DFT results

1. Fr(NH$_{3}$)NH$_{2}$ (#62): r2SCAN mean net atomic charge of Fr from Bader analysis 0.86 e, mean net atomic charge of N from Bader analysis -1.28 e, mean net atomic charge of H from Bader analysis 0.34 e
2. Ag$_{5}$BiO$_{4}$ (#14): r2SCAN m$_{e}$* (7° from c*) 1.1 mₑ, effective electron mass in the b direction 6.2 mₑ, conduction-band effective mass at 7° from the a axis 11 mₑ
3. Ag3FeF8 (P1): HSE06 theoretical direct gap E$_{g}$^dir 1.07 eV
4. BaPt (#63): r2SCAN ρλ product along the least favorable axis 304 ×10⁻¹⁶ Ω m²
5. Am$_{4}$Pd$_{3}$Cu (#25): r2SCAN ρλ product along the least favorable axis 26.0 ×10⁻¹⁶ Ω m², degree of spin polarization of the current -24 %
6. C$_{16}$H$_{8}$Fe$_{3}$N$_{2}$O$_{8}$S$_{2}$ (#2): r2SCAN+rVV10 minimum nitrogen–hydrogen bond distance d$_{min}$ 1.02 angstrom, minimum hydrogen–carbon bond distance d$_{min}$ 1.08 angstrom, minimum carbon–oxygen bond distance d$_{min}$ 1.14 angstrom, minimum nitrogen–carbon bond distance d$_{min}$ 1.35 angstrom, minimum iron–carbon bond distance d$_{min}$ 1.75 angstrom, minimum iron–sulfur bond distance d$_{min}$ 2.24 angstrom
7. Sc$_{4}$Pt$_{5}$Ag (#123): r2SCAN mean net atomic charge of Sc from Bader analysis 1.68 e, mean net atomic charge of Pt from Bader analysis -1.36 e, mean net atomic charge of Ag from Bader analysis 0.07 e
8. Sc$_{5}$Ni (#12): r2SCAN paramagnetic Curie temperature θ$_{p}$ 292 K
9. CuCd$_{2}$(PO$_{4}$)$_{2}$ (#2): HSE06 theoretical bandgap energy 4.11 eV
10. C$_{2}$H$_{3}$K$_{2}$O$_{5}$P (#14): r2SCAN+rVV10 elastic stiffness C46 5.4 GPa
11. La3Mg2Co2 (C2/m): r2SCAN ħω_p 2.01 eV, v$_{F}$,rms 2.28 ×10⁵ m/s, ρ·λ 30.5 ×10⁻¹⁶ Ω m², smallest intraband plasma frequency 1.57 eV, highest plasma frequency ω$_{p}$ in any direction 2.42 eV, resistivity × MFP along the best axis 23.5 ×10⁻¹⁶ Ω m²
12. MoGa$_{5}$ (#167): r2SCAN interband ε$_{2}$ at 0.5 eV 6.0, interband ε$_{2}$ at 0.75 eV 30, interband ε$_{2}$ at 1 eV 46, interband ε$_{2}$ at 1.25 eV 30, interband ε$_{2}$ at 1.5 eV 23, interband ε$_{2}$ at 2 eV 25
13. SrCu$_{4}$Zn$_{4}$ (#87): r2SCAN Cu–Cu nearest-neighbor distance 2.37 angstrom, minimum copper–zinc bond distance d$_{min}$ 2.43 angstrom, minimum strontium–zinc bond distance d$_{min}$ 3.29 angstrom
14. LaHfCo6B4 (Pmmm): r2SCAN number of 5d electrons per lanthanum atom in filled states 2.5, occupied La 5d band center relative to the Fermi level -3.40 eV, number of 4f electrons per lanthanum atom in filled states 0.3, occupied La 4f band center relative to the Fermi level -2.02 eV, number of 5d electrons per hafnium atom in filled states 2.9, occupied Hf 5d band center relative to the Fermi level -3.08 eV
15. Er2Cu2O5 (Pna21): r2SCAN effective electron mass in the b direction 5.2 mₑ, electron effective mass along the a axis 8.7 mₑ
16. Br8 Rb1 Tl2 U1 (P2/m): r2SCAN+rVV10 net spin moment 0.00 μB/atom
17. Ba$_{2}$Pt$_{6}$GeSi (#12): r2SCAN volume-specific absorption cross-section σ$_{abs}$/V of a small sphere in H₂O (400–700 nm) 15 μm²/μm³, volume-specific absorption cross-section σ$_{abs}$/V of a small sphere in H₂O (700–1350 nm) 5.9 μm²/μm³
18. C$_{11}$H$_{8}$FNO (#2): HSE06 theoretical bandgap energy 3.41 eV
19. Y$_{4}$In$_{5}$Ga$_{2}$ (#10): r2SCAN interband ε$_{2}$ at 3 eV 17, interband ε$_{2}$ at 5 eV 6.3
20. CaSbF$_{5}$ (#9): HSE06 theoretical direct gap E$_{g}$^dir 6.06 eV, theoretical band gap with SOC 6.00 eV, theoretical smallest same-k valence-to-conduction gap with SOC 6.02 eV
21. Hf$_{3}$Fe$_{2}$Pd$_{2}$As$_{4}$ (#6): r2SCAN electronic DOS at the Fermi energy 0.16 per eV per atom
22. B2 Co3 Tm1 (P6/mmm): r2SCAN interband ε$_{2}$ at 3 eV 13, interband ε$_{2}$ at 5 eV 7.5
23. Pt6In5B2 (P-62m): r2SCAN elastic stiffness C11 219 GPa, elastic stiffness C12 102 GPa, elastic stiffness C13 94.7 GPa, elastic stiffness C33 320 GPa, elastic stiffness C44 43.1 GPa
24. C6H8AgN3O2 (P21): r2SCAN+rVV10 energy above the convex hull 181 meV atom⁻¹, E$_{coh}$ per atom 4.68 eV per atom, ρ$_{calc}$ 2.38 g/cm3
25. AmPd$_{2}$ (#227): r2SCAN Bader volume averaged over Am sites 20.7 Å³, Bader volume averaged over Pd sites 18.6 Å³
26. BiRhTiO$_{6}$ (#149): r2SCAN elastic stiffness C11 222 GPa, elastic stiffness C12 71.0 GPa, elastic stiffness C13 69.7 GPa, elastic stiffness C33 143 GPa, elastic stiffness C44 92.5 GPa, elastic stiffness C15 4.0 GPa
27. Ba$_{2}$EuV$_{2}$O$_{8}$ (#166): r2SCAN Eu quadrupolar coupling constant C$_{Q}$ (absolute value) 506 MHz, highest-frequency Eu NQR line 152 MHz, electric field gradient V$_{zz}$ at V -0.40 ×10²¹ V/m², EFG asymmetry parameter η at the V site 0.00, V quadrupolar coupling constant C$_{Q}$ (absolute value) 0.500 MHz, highest-frequency V NQR line 0.107 MHz
28. Y$_{6}$PdBr$_{10}$ (#2): r2SCAN+rVV10 incompressibility 23 GPa
29. V$_{3}$Fe (#223): r2SCAN interband ε$_{2}$ at 0.5 eV 104, interband ε$_{2}$ at 0.75 eV 92, interband ε$_{2}$ at 1 eV 74, interband ε$_{2}$ at 1.25 eV 66, interband ε$_{2}$ at 1.5 eV 55, interband ε$_{2}$ at 2 eV 34
30. Nb2Ga (I4/mcm): r2SCAN (remark: metallic, and in good metals electrons carry most of the heat) ratio of bulk to shear moduli (K/G) 1.60, longitudinal speed of sound 6.29 km/s, shear sound velocity 3.67 km/s, mean acoustic wave velocity 4.07 km/s, θ$_{D}$ 471 K, minimal lattice thermal conductivity (k$_{min}$) 1.1 W m-1 K-1
31. Ca5PdAg4 (P4/mmm): r2SCAN minimum calcium–palladium bond distance d$_{min}$ 3.07 angstrom, minimum calcium–silver bond distance d$_{min}$ 3.17 angstrom
32. PbYbBr$_{4}$ (#10): r2SCAN+rVV10 electron effective mass m* 0.85 mₑ